wurtzite AlN in P63mc, Ca on Al's site next to a vacancy of N, charge -1, spin 1/2, about C1 symmetry, nucleus: Al with 3 N at 1.88 to 1.92 Å, with the most spin
functional: DD-PBE0 on HSE06 geometries
quadrupole coupling eQVzz/h of ²⁷Al: 4.40 MHz
net spin on the atom (in its Voronoi cell): 0.267 electrons

the reaction MoO2I2* → MoO2I* + I* on Mo(110) precovered with 14.3 Al per nm², 1.12 nm² cell
functional: harmonic transition-state theory on RPBE//rev-vdW-DF2
remark: may be too fast, as any rise to the separated fragments isn't counted
log10 of the reaction probability per collision from the gas (300 °C): 0.0

amorphous Ga-Zn-O with Ga:Zn = 1:1, O atom (bonded to 2 Ga and 1 Zn; 3.59 Å from the defect) at interstitial H (charge -1; as a hydroxyl; nearest metals Zn at 2.4 Å, Ga at 2.5 Å, Ga at 2.6 Å, Zn at 2.7 Å and Ga at 3.0 Å)
functional: DFT-r2SCAN
remark: such values missed their lab check; a learned potential made the glass; metals trap two of the electrons; includes a lasting rearrangement of the glass
quadrupole coupling C_Q of ¹⁷O: 5.09 MHz
field-gradient asymmetry η: 0.30

amorphous Ga-Zn-O with Ga:Zn = 2:1, Ga atom (bonded to 4 O; to 5 O without the defect; 2.77 Å from the defect) at an O vacancy with one H 4.1 Å away (charge -1; as H on metal; the missing O was bonded to 2 Ga and 1 Zn; the metals nearest to the vacant site are Zn at 1.3 Å, Ga at 1.4 Å, Ga at 2.5 Å, Ga at 3.3 Å and Ga at 3.7 Å)
functional: DFT-r2SCAN
remark: such values missed their lab check; a learned potential made the glass; metals trap two of the electrons; includes a lasting rearrangement of the glass
quadrupole coupling C_Q of ⁷¹Ga: -30.1 MHz
field-gradient asymmetry η: 0.54